Simulation summary

OFR2 run on UZr2O6 (space group C2/m, #12) finished: maximum spin magnetic moment on a single atom = 1.944 Bohr magnetons
PBEsol run on CrNiSi (space group Pnma), spins up-up-down-down finished: maximum spin magnetic moment on a single atom = 1.214 Bohr magnetons, relative energy (ferromagnetic start = 0) = 50.43 meV per Cr atom, electronic DOS in a window of about ±0.4 eV centered on the Fermi energy = 1.006 states/eV per atom
HSE06 run on RhC4N2H4Br2 (space group Cmmm, #65) finished: maximum spin magnetic moment on a single atom = 0.660 Bohr magnetons
PBEsol run on KCrF6 (space group R-3), spins parallel finished: maximum spin magnetic moment on a single atom = 0.820 Bohr magnetons
optPBE-vdW run on FeBi2PbO6 (space group R3, #146), R3 ordered phase, 100% dissimilar pairs finished: maximum spin magnetic moment on a single atom = 3.662 Bohr magnetons
HSE06 run on Ca2NiO4 (space group I4/mmm), spins alternating (110) planes finished: maximum spin magnetic moment on a single atom = 0.000 Bohr magnetons
PBEsol run on KMnVF6 (space group P312, #149), (0001) plane strained biaxially by -3% finished: maximum spin magnetic moment on a single atom = 4.511 Bohr magnetons, ΔE vs. the undeformed cell = 5.293 meV/atom, direction-averaged in-plane stress σ_ip (positive for tension) = -2.153 GPa
HSE06 run on Cu4CrTe3Se (space group Cm, #8) finished: maximum spin magnetic moment on a single atom = 3.456 Bohr magnetons